First-principles data

r2SCAN+rVV10 gives O2 adsorbed on α-cristobalite SiO2(101) with 4.9 single silanols per nm² (coverage 0.61 per nm², intact) a shortest nonbonded distance from adsorbate O to surface Si of 3.38 Å and a largest change in O-O bond length on adsorption of 0.001 Å.